Computed values

CaAl2Te2Se2 (Pnc2, #30), on the lattice of SrAl2Te2Se2
functional: PBEsol
frequency of the lowest Γ-point optical mode (negative values denote imaginary frequencies): 30.61 cm-1
ε∞ (isotropic average): 7.009
n∞ (orientational average): 2.647

Ga4Al2PSb5 (P3m1)
functional: MACE-MPA-0 (machine-learned potential)
frequency of the lowest Γ-point optical mode (negative values denote imaginary frequencies): 30.38 cm-1

InAlN2 (Pmm2, #25)
functional: r²SCAN
frequency of the lowest Γ-point optical mode (negative values denote imaginary frequencies): 82.81 cm-1
mean κ_lat (T = 300 K): 67.68 W/mK
mean κ_lat of the monoisotopic crystal at T = 300 K: 68.15 W/mK

chalcopyrite MgSnP2
functional: r²SCAN+D3(BJ)-ATM
frequency of the lowest Γ-point optical mode (negative values denote imaginary frequencies): 89.07 cm-1
ε∞ (isotropic average): 8.075
n∞ (orientational average): 2.842

AgCu5 (P4/mmm, #123), +1.5% uniaxial strain along [110]
functional: PET-OMAD-S (machine-learned potential)
frequency of the lowest Γ-point optical mode (negative values denote imaginary frequencies): 79.61 cm-1

Ta3Ge2Sn (P3m1, #156)
functional: PBEsol
frequency of the lowest Γ-point optical mode (negative values denote imaginary frequencies): 22.73 cm-1

cadmium carbodiimide (R-3m, #166), +4.5% shear strain between [0001] and [11-20]
functional: PBEsol
frequency of the lowest Γ-point optical mode (negative values denote imaginary frequencies): 182.1 cm-1

CaPb2SnTe4 (P2/m, #10)
functional: PET-OMat-S (machine-learned potential)
frequency of the lowest Γ-point optical mode (negative values denote imaginary frequencies): 12.03 cm-1

Sr3PtO4 (I4/mmm, #139)
functional: SOGGA11
frequency of the lowest Γ-point optical mode (negative values denote imaginary frequencies): -65.53 cm-1
ε∞ (isotropic average): 4.917
n∞ (orientational average): 2.217
double refraction (ne − no): -0.164

Ba2ScO3 (Immm, #71)
functional: PBEsol
frequency of the lowest Γ-point optical mode (negative values denote imaginary frequencies): 84.27 cm-1

SiSe2 (I-42d), at 3 GPa
functional: PET-OMAD-S (machine-learned potential)
frequency of the lowest Γ-point optical mode (negative values denote imaginary frequencies): 77.22 cm-1
mean κ_lat (T = 300 K): 4.564 W/mK
300 K lattice thermal conductivity (LTC) transverse to the c axis: 3.863 W/mK
lattice thermal conductivity κL along c at 300 K: 5.966 W/mK
mean κ_lat of the monoisotopic crystal at T = 300 K: 4.762 W/mK

tungstia (P21/c, #14)
functional: HSE06
remark: doubtful
frequency of the lowest Γ-point optical mode (negative values denote imaginary frequencies): 26.64 cm-1